Calculations on Ca2VO4(010) [Pbam, No. 55] (slab thickness = 13.7 Å) with HSEsol yield a net magnetization of 0.1 μB/atom.
With OFR2, we obtain for a thin (0001)-oriented layer of Co2Se3 (dicobalt triselenide) (≈10 Å thick, Co → Fe substitution at the outermost Co sites) a net magnetization of 0.1 μB/atom.